First-principles data

At the r2SCAN meta-GGA level, Pd6 Sb2 Sn1 (space group P6̄2m) shows a shear modulus G of 36.6 GPa, an elastic modulus (E) of 101 GPa, a Poisson's ratio of 0.38, a calculated density of 10.7 g/cm^3, a bulk modulus −V(∂P/∂V) of 135 GPa and an elastic anisotropy (universal index) of 0.35.